Computed values

crystal & space group & method & remark & energy of formation [eV per atom] \\
\hline
Pb3Hg3S2Te4 & P3m1 & LAK & doubtful: it includes the strain energy of another functional's geometry & -0.2 \\
TlAu2Sb & P4/mmm & SevenNet-l3i5 (machine-learned potential) & - & 0.0 \\
Cd5SeTe4 & I-4m2 & TM & doubtful: it includes the strain energy of another functional's geometry & -0.4 \\
BaNiPb2 & Cmcm & DFT (LDA) & - & -0.4 \\
Nb5S2 & I4/mmm & r²SCAN+D3(BJ) & - & -0.7 \\
SrPdBr6 & R-3 & DFT-r2SCAN & - & -1.2 \\
TaAlCo3Cu & R3m & PET-OMat-S (machine-learned potential) & - & -0.2 \\
ScInGaCoO6 & R3 & DFT (LDA) & doubtful: it includes the strain energy of another functional's geometry & -2.3 \\
Au3In & Pmmn & r²SCAN+SOC & doubtful: it includes the strain energy of another functional's geometry & -0.1 \\
Li2WF6 & P312 & RPA@r²SCAN & - & -2.7 \\
CrVMoN3 & P3m1 & WC & doubtful: it includes the strain energy of another functional's geometry & -0.7 \\
FePt2Ag & P4/mmm & DFT-PBEsol & - & -0.1 \\